First-principles data

Calculations on β-W (110) on a MgTe2 (110) substrate, coincidence cell 2 with r2SCAN+rVV10 (remark: this method failed a lab check: work of separation) yield a separation work of 2.81 J m⁻². Calculations on I4/mcm Fe2B(101) on Fm-3m GeTe(110) with r2SCAN+rVV10 with HSE06 band edges (remark: this method failed a lab check: a barrier's change between two metals on one substrate) yield an n-type Schottky barrier of 0.455 eV and a p-type Schottky barrier of -0.173 eV. Calculations on Rb2Se3 (010) on a LaN (100) substrate with r2SCAN+rVV10 yield a separation work of 0.703 J m⁻², a minimum interfacial distance of 1.92 Å and an interfacial dipole energy of -0.00967 eV. With r2SCAN+rVV10 with HSE06 band edges, we obtain for P3121 Te(10-10) on P-1 HfZrO4(110) [baddeleyite (110)] a valence-band edge of the film above that of the substrate of 2.46 eV and a conduction-band edge of the film above that of the substrate of -2.50 eV.